Computed values

## H/Si(110) (H-capped everywhere but the reacting site), band of the bend of SiH bonded to three Si (the lower in wavenumber of 2 such; one mode per cell) at the reacting site after the step Si2H5* → SiH* + SiH4(g) (at two bonded surface atoms (Si-Si2H5 and Si-H)), 1.3 nm² supercell
rev-vdW-DF2 results
remark: not checked against measurements; the product may have lower forms
surface-normal component of the infrared intensity per cell: 0.9 km/mol

## single niobium adatom on the clean tantalum-terminated (0001) surface of θ-TaN
rev-vdW-DF2 results
remark: the same calculation in r2SCAN+rVV10 missed its lab check on metal adatoms
E_ads (vs. isolated atom, negative = bound): -6.338 eV

## HF + S(GeH₃)(GeH₂OH) → GeH₂F(OH) + SH(GeH₃) (in water), solutes in molecular (undissociated) form, 1 M in pure water, implicit solvation only
PBE0-D3(BJ)/SMD//B3LYP-D4 results
remark: checked against only a few measurements; the continuum hydrates HF too weakly
ΔG at 25 °C: -13.1 kJ mol⁻¹

## amorphous InGaZnO4 of low density (5.24 g/cm³), O atom (bonded to 3 In and 1 Ga; 2.66 Å from the defect) at interstitial H (charge +1; as a hydroxyl; nearest metals Zn at 2.4 Å, In at 2.6 Å, In at 2.9 Å, In at 3.1 Å and Ga at 3.2 Å)
HSE06 on r2SCAN geometries results
remark: such values missed their lab check; a learned potential made the glass
C_Q(¹⁷O): -3.23 MHz

## N(CH₃)₂* dissociation to CH₃NCH₂* + H* on the Al₃Sc(111) surface exposing both Al and Sc
optB88-vdW//rev-vdW-DF2 results
remark: not checked against measurements
energy change of the surface reaction, each species adsorbed on its own: -0.45 eV

## elementary step Al(CH₃)₂Cl* + * → Al(CH₃)₂* + Cl* on Ni(111)
r2SCAN+rVV10//rev-vdW-DF2 results
remark: the same calculation in rev-vdW-DF2 missed its lab check; the path may not begin at the reactant's pose; it probably has a faster way to split
transition-state level on the energy profile, with the gas-phase reactant as zero: -1.85 eV

## gaseous RhH(CH3O)Cl(CO)
ωB97X-D3(BJ) results
dipole moment μ: 2.70 D

## MoSSe/MoSe₂ heterobilayer with AbA CaC stacking (MoSSe on top, Se-Mo-S from bottom to top), stacking written from the bottom layer up, anion sites capitalized, lattice mismatch fully accommodated by strain
rev-vdW-DF2 with spin-orbit coupling results
remark: not checked against measurements
VB edge position at Γ relative to E_vac on the upper side: -6.029 eV
layer-projected weight of the valence band maximum (VBM) on layer 1 from the bottom: 28 %
layer-projected weight of the valence band maximum (VBM) on layer 2 from the bottom: 72 %
CBM at 0.55 of Γ→K vs. vacuum (top surface): -4.836 eV
contribution of layer 1 from the bottom to the conduction band minimum: 57 %
contribution of layer 2 from the bottom to the conduction band minimum: 42 %

## AlN (P6₃mc), wurtzite phase, under pure shear stress on the (11-22) plane in the [-1-123] direction
r²SCAN results
remark: on a coarse k-mesh that may miss the band edges
Eg at the highest stress reached with r2SCAN: 3.88 eV

## bare TiN(100) surface, (cyclopentadienyl)tris(dimethylamido)hafnium adsorbed, 1.16 nm² surface unit cell
transition-state theory on r2SCAN+rVV10 results
remark: not checked against measurements; crowded by its periodic images
Arrhenius Ea for molecular desorption at 250 °C: 2.00 eV
log10(ν_des / s⁻¹) for desorption of the intact molecule at 250 °C: 23.2
log10 of the molecular desorption rate constant in s⁻¹ at 150 °C: -0.7
log10 of the molecular desorption rate constant in s⁻¹ at 250 °C: 3.9
log10 of the molecular desorption rate constant in s⁻¹ at 350 °C: 7.0
log10 of the molecular desorption rate constant in s⁻¹ at 450 °C: 9.2

## gaseous Ge(OMe)3, name: trimethoxogermanium
ωB97M-V//ωB97X-D3(BJ) results
remark: not checked against measurements
IP_vert: 8.31 eV
adiabatic ionisation energy: 7.09 eV
EA_v: 1.58 eV
EA_ad: 2.61 eV
vertical electron detachment energy of the anion: 3.37 eV

## gaseous TaPhF4, name: tetrafluoro(phenyl)tantalum
ωB97M-V//ωB97X-D3(BJ) results
change in cation energy upon geometry optimization from the neutral structure: -0.36 eV
energy of the optimised anion relative to the vertically formed anion: -0.41 eV

## bare Co(0001), band of the antisymmetric deformation of CH3 bonded to C (2 modes per cell) at the reacting site after the step EtSH → SEt* + H* (EtSH dissociates at a bond to H), 0.8 nm² cell
r2SCAN+rVV10 results
remark: such values missed their lab check in r2SCAN+rVV10; the product may have lower forms
ν̃_harm of the band's lowest-wavenumber component: 1463 cm⁻¹
position of the band's highest-lying mode in the harmonic approximation: 1474 cm⁻¹

## elementary step CHCHCHCHCHO* + * → CHCHCHCCHO* + H* on Cu(111)
rev-vdW-DF2 results
remark: not checked against measurements
energy change of the surface reaction, each species adsorbed on its own: 0.50 eV

## lanthanum-doped wurtzite GaN (16.7% of cation sites), (0001) epitaxial film, biaxial strain of +3%, alloy modelled by one Ga₄₀La₈N₄₈ SQS, spatially uniform P reversal passing through hexagonal BN-like layers
r2SCAN+rVV10 results
anion switching displacement relative to the cations (mean): 1.160 angstrom
effective charge per anion over the polarization reversal path: -3.08 e

## amorphous SiO2 with 4.1 OH per nm², reaction C2H5O* + H2O → EtOH + OH* at a full inhibitor layer of ethanol (bound by EtOH + OH* → C2H5O* + H2O; 3.4 per nm²), 1.45 nm² cell, gas at 10 Pa
transition-state theory on ωB97M-V//r2SCAN+rVV10 results
remark: r2SCAN+rVV10 missed its lab check on layers' densities and losses; one patch of a glass that a learned potential made; the slab has a lower form
EA (Arrhenius) for volatile product desorption at 250 °C: 0.50 eV
log10 k_des (k_des in s⁻¹) for the gaseous product at 250 °C: 11.4